Task: estimate the r2SCAN+rVV10 result for Si0.58H0.42 glass (2.048 g/cm3) (remark: a learned potential made the glass).
Answer: vibrational specific heat (harmonic, T = 100 K) 0.331 J/(g K), vibrational specific heat (harmonic, T = 150 K) 0.513 J/(g K), vibrational specific heat (harmonic, T = 200 K) 0.673 J/(g K), vibrational specific heat (harmonic, T = 250 K) 0.802 J/(g K), vibrational specific heat (harmonic, T = 300 K) 0.901 J/(g K) and vibrational specific heat (harmonic, T = 400 K) 1.04 J/(g K)